DFT results

crystal; symmetry; case; method; remark; migration barrier for diffusion in three dimensions (without zero-point energy) [eV]; migration barrier for diffusion in three dimensions (with zero-point energy from r2SCAN) [eV]
TaSi2; P6222; B migration by the interstitial mechanism; r2SCAN+rVV10 on rescaled r2SCAN geometries; not checked against measurements; 2.20; 2.18